According to r2SCAN, Ca4TaN4 (space group P-1) has a vibrational free energy at 50 K of 57 meV per atom, a vibrational free energy at 100 K of 55 meV per atom, a vibrational free energy at 200 K of 45 meV per atom, a vibrational free energy at 298 K of 26 meV per atom, a vibrational free energy at 600 K of -69 meV per atom and a vibrational free energy at 1000 K of -252 meV per atom.